Simulation summary

(100) crystal face of the δ form of ZnCl2, reaction Zn(CH3CN)* + 2 Cl* → Zn vacancy + ZnCl2(CH3CN)(g) at a top Zn atom (originally bonded to 4 Cl), 1.82 nm² surface cell by r2SCAN+rVV10 (remark: not checked against measurements) => energy to desorb the etch product 2.39 eV
LaCl3 (10-10), reaction La(py)2* + 3 Cl* → La vacancy + LaCl3(py)2(g) (py = pyridine) at a top La atom (originally bonded to 8 Cl), 1.96 nm² surface cell by r2SCAN+rVV10 (remark: not checked against measurements; a state may be metastable) => energy to desorb the etch product 4.23 eV
(-111)-oriented β-ZrF4 surface, reaction Zr(Me2amd)* + 3 F* → Zr vacancy + ZrF3(Me2amd)(g) (Me2amd = N,N'-dimethylacetamidinate) at a top Zr atom (originally bonded to 6 F), 1.80 nm² surface cell by ωB97M-V//r2SCAN+rVV10 (remark: not checked against measurements) => energy to desorb the etch product 3.22 eV
bare a-Al2O3 slab, reaction AlCl3(TMEDA)* + 3 H* (on O) → Al vacancy holding 3 H + AlCl3(TMEDA)(g) (TMEDA = tetramethylethylenediamine) at a top Al atom (originally bonded to 3 O), 1.11 nm² surface cell by r2SCAN+rVV10 (remark: not checked against measurements; a state may be metastable; one patch of a glass that a learned potential made) => energy to desorb the etch product 2.18 eV